At the r2SCAN meta-GGA level, Sc<sub>3</sub>CoAl<sub>5</sub> (Amm2, orthorhombic) shows an electron occupation of the 3d subshell per scandium atom of 1.9, a Sc 3d-band center vs. E<sub>F</sub> (occupied states) of -1.50 eV, an electron occupation of the 3d subshell per cobalt atom of 8.1, a Co 3d-band center vs. E<sub>F</sub> (occupied states) of -1.52 eV, an electron occupation of the 3p subshell per aluminum atom of 2.4 and an Al 3p-band center vs. E<sub>F</sub> (occupied states) of -2.76 eV.

At the r2SCAN meta-GGA level, ZrCoRhGa (F-43m) shows an electron occupation of the 4s subshell per gallium atom of 1.2, a Ga 4s-band center vs. E<sub>F</sub> (occupied states) of -7.36 eV, an electron occupation of the 4p subshell per gallium atom of 2.5 and a Ga 4p-band center vs. E<sub>F</sub> (occupied states) of -3.34 eV.

According to r²SCAN+rVV10, TaNb2Te4Se2 (P3m1) has an electron occupation of the 5d subshell per tantalum atom of 3.8, an electron occupation of the 4d subshell per niobium atom of 4.3, a Nb 4d-band center vs. E<sub>F</sub> (occupied states) of -2.25 eV, an electron occupation of the 5s subshell per tellurium atom of 1.8, a Te 5s-band center vs. E<sub>F</sub> (occupied states) of -11.04 eV and an electron occupation of the 5p subshell per tellurium atom of 4.1.

According to r²SCAN+rVV10, C<sub>26</sub>H<sub>20</sub>N<sub>2</sub>O<sub>2</sub>S<sub>4</sub> (P-1, triclinic) has an electron occupation of the 2p subshell per nitrogen atom of 3.1, a N 2p-band center vs. VBM (occupied states) of -6.61 eV, an electron occupation of the 3p subshell per sulfur atom of 4.0 and a S 3p-band center vs. VBM (occupied states) of -3.15 eV.